Computed values

r²SCAN gives a Zn atom (bonded to 4 O; to 5 O without the defect; 2.05 Å from the defect) at an O vacancy (charge 0; the missing O was bonded to 2 Ga and 1 Zn; nearest metals Ga at 1.4 Å, Ga at 1.5 Å, Zn at 2.1 Å, Ga at 2.8 Å and Ga at 3.7 Å) in amorphous In-Ga-Zn oxide (In:Ga:Zn = 2:1:1) (remark: such values missed their lab check; a learned potential made the glass) a ⁶⁷Zn NQCC (C_Q) of -41.6 MHz and a quadrupole asymmetry parameter η of 0.74.

DD-r2SCAN gives O-site Se in baddeleyite-type HfO$_2$ (oxygen site having 3 hafnium neighbours, mean distance 2.08 Å, excess of spin-up over spin-down worth 0 μB at charge +2 and 1 μB at charge +1) (remark: it has rearranged away from the named sites; a lower electronic state was found; one charge is never the lowest (negative U); the host also self-traps holes; such values missed their lab check) a vertical transition energy for radiative hole capture, initial charge state +1 of 0.86 eV and a vertical optical transition energy for hole ionization at q = +2 of 5.07 eV.

DD-RSH-CAM predicts that the C interstitial in CaF$_2$ [Fm$\bar{3}$m] (remark: a lower state may be missing; the host's gap may be too wide; this method missed its lab check) has a (2+/+) level relative to the valence band maximum of 6.77 eV, a (2+/+) level's depth below the conduction band minimum of 6.57 eV, a (+/0) level relative to the valence band maximum of 7.50 eV, a (+/0) level's depth below the conduction band minimum of 5.84 eV, a (2-/3-) level relative to the valence band maximum of 12.01 eV and a (2-/3-) level's depth below the conduction band minimum of 1.34 eV.

B3LYP-D4/C-PCM predicts that the aqueous Si(GeH$_3$)F$_2$-GeH$_3$ + HF$_2$⁻ reaction (Si–Ge cleavage, SiGe cluster model) (3 additional explicit water molecules, 1 M etchant, associative mechanism) (remark: this method missed its lab check; B3LYP-D4 and ωB97M-V disagree, so the saddle may be misplaced; ωB97M-V's barriers for Ge and SiGe are far above those from measured etch rates) has an increase in Gibbs energy at 25 °C across the pair of points setting the barrier in ωB97M-V of 69.4 kJ mol⁻¹.

r²SCAN gives InGaZnO4 (R3m) with Ti on 11.1% of the Ga sites (1.4×10²¹ cm⁻³) (crystal with Ga and Zn in separate layers, periodic array of neutral dopants, at the undoped r2SCAN lattice) (remark: not checked against measurements) an average linear lattice expansion if the cell were free to relax of 0.305 %, a relative change in lattice parameter c on relaxing the cell of 0.254 %, an eigenstrain perpendicular to the c axis of 0.330 %, a dopant-induced linear strain normalized to dopant density of 2.23 Å^3 and a calculated shift in band-gap energy when only the dopants' lattice strain is included of -0.034 eV.

transition-state theory on rev-vdW-DF2//r2SCAN+rVV10 predicts that the reaction Hf(NMe2)4 → Hf(NMe2)3* + NMe2* (Hf(NMe2)4 = tetrakis(dimethylamido)hafnium) at a full inhibitor layer of ethanol (bound by EtOH → C2H5O* + ½ H2; 4.7 per nm²), less one molecule per cell, on clean (111) surface of copper (cell footprint 1.48 nm², gas pressure set to 10 Pa) (remark: not checked against measurements; an unconfirmed saddle; the inhibitors move aside, over an unknown barrier; with estimated vibrations) has a log10 of the first-order rate constant for reaction of the adsorbed species, in s⁻¹, at 250 °C of 3.9.

r2SCAN+rVV10 predicts that a freestanding (010)-oriented Hf$_{0.5}$Zr$_{0.5}$O$_2$ thin film 6 cation layers thick, cut from the ferroelectric orthorhombic Pca2_1 phase (c as the polar axis, Hf layers alternating with Zr layers, each surface carrying 2 adsorbed H$_2$O per 27 Å²) (remark: this method missed its lab check) has a surface formation energy (mean of both faces, relative to the crystal and free H2O at 0 K) of -0.10 J/m² and an average adsorption energy E$_{ads}$ per H$_2$O molecule, referenced to the clean slab (negative if favourable) of -1.904 eV.

HSE06 (relaxed in HSE06) gives interstitial H in amorphous In-Ga-Zn-O with an In:Ga:Zn atomic ratio of 1:3:2 (N = 168 atoms, sample 3) (remark: a learned potential made the glass; the activation energy is too high, to judge by measurements) an effective long-range hopping barrier with the deepest site as energy zero, charge +1 of 1.84 eV.

optB88-vdW//r2SCAN+rVV10 predicts that the reaction [C6H5N]H* + Hf(NMe2)4 → [C6H5N]Hf(NMe2)3* + HNMe2 (Hf(NMe2)4 = tetrakis(dimethylamido)hafnium) at a full inhibitor layer of aniline (bound by aniline → C6H6N* + H*; 4.5 per nm²), less one molecule per cell, on bare C54-phase TiSi$_2$(001) (in-plane cell area 1.57 nm²) (remark: not checked against measurements; other bonds change too; the slab has a lower form) has a transition-state energy relative to the separated reactants of 0.70 eV, a ΔE$_{rxn}$ (separated reactants → adsorbed products) of 0.66 eV and an E(separated products) − E(separated reactants) of 0.96 eV.

GGA-PBEsol predicts that polar o-Hf$_{0.5}$Zr$_{0.5}$O$_2$ with 6.25% of the cations replaced by La and 1.56% of the O sites left vacant as compensation ((001) layer strained biaxially by -1%, random alloy modelled by a single Hf$_{15}$Zr$_{15}$La$_2$O$_{63}$ SQS, no domain walls, long axis as 1 and polarization direction as 3, fluorite taken as the nonpolar reference) (remark: not checked against measurements) has an elastic stiffness constant C$_{11}$ of 376 GPa, an elastic stiffness constant C$_{22}$ of 356 GPa, an elastic stiffness constant C$_{33}$ of 368 GPa, an elastic stiffness constant C$_{23}$ of 130 GPa, an elastic stiffness constant C$_{13}$ of 125 GPa and an elastic stiffness constant C$_{12}$ of 158 GPa.

ωB97M-V//r2SCAN+rVV10 predicts that gaseous AlF2I (remark: only r2SCAN+rVV10 has a lab check's verdict) has an energy of dimerization per dimer, negative for a bound dimer of -2.00 eV.

harmonic transition-state theory on optB88-vdW//rev-vdW-DF2 gives MoO(NH$_2$)Cl$_3$_ads + H_ads → MoO(NH$_2$)Cl$_2$_ads + HCl_ads on Mo$_2$N(001) (β phase, Mo/N-terminated) (remark: the same calculation in rev-vdW-DF2 missed its lab check on barriers; close to its periodic image, so may depend on the cell's size; probably too high; only an estimate, as no saddle converged) a log10 k$_{fwd}$ (s⁻¹ per site, unit coverages) at 200 °C of 0.0, a log10 k$_{fwd}$ (s⁻¹ per site, unit coverages) at 300 °C of 2.6, a log10 k$_{fwd}$ (s⁻¹ per site, unit coverages) at 400 °C of 4.4 and a log10(k$_{rev}$/s⁻¹) at 300 °C, per site at unit coverages of 11.4.